DFT results

Within r2SCAN+U, Co₃H₂K₂O₁₀V₂ (space group No. 12) is found to have an E_form of -1.88 eV atom⁻¹.
ordered Ga₀.₂₅Al₀.₇₅N (space group No. 6) was studied in PBE0, where its E_form equals -1.28 eV atom⁻¹.
SmCuSn (space group P63mc) was studied in r2SCAN, where its E_form equals -0.68 eV atom⁻¹.
Within r2SCAN, Ca3Ga2Ge4O14 (space group C2) is found to have an E_form of -2.34 eV atom⁻¹.
Within r2SCAN, AsBSi₂ (space group No. 160) is found to have an E_form of 0.08 eV atom⁻¹.
Within r2SCAN, La (lanthanum metal) (space group No. 164) (NSP calculation) is found to have an E_form of 0.04 eV atom⁻¹.
Within HSE06+D3, BiAlSe3 (space group Ama2) is found to have an E_form of -0.64 eV atom⁻¹.
Hg4MnAl2Te8 (space group I-4m2) was studied in r2SCAN+rVV10, where its E_form equals -0.34 eV atom⁻¹.
As₂Se (space group No. 164) was studied in r2SCAN+D4, where its E_form equals -0.05 eV atom⁻¹.
Within r2SCAN, Co₄GaMn₃ (space group No. 139) is found to have an E_form of -0.14 eV atom⁻¹.
Within r2SCAN, ordered In₀.₂₅Al₀.₇₅N (space group No. 8) is found to have an E_form of -1.16 eV atom⁻¹.
AuMgPd₂ (space group No. 139) was studied in r2SCAN, where its E_form equals -0.54 eV atom⁻¹.